Computed values

When Nb substituting for Zn (NbZn) in cubic Zn4SeS3 [P-43m, no. 215] (atomically ordered alloy) is calculated with r²SCAN, the niobium Bader net charge at a total defect charge of +3 is 1.96 e, the niobium Bader net charge at a total defect charge of +2 is 1.80 e, the niobium Bader net charge at a total defect charge of +1 is 1.58 e and the niobium Bader net charge at a total defect charge of 0 is 1.30 e.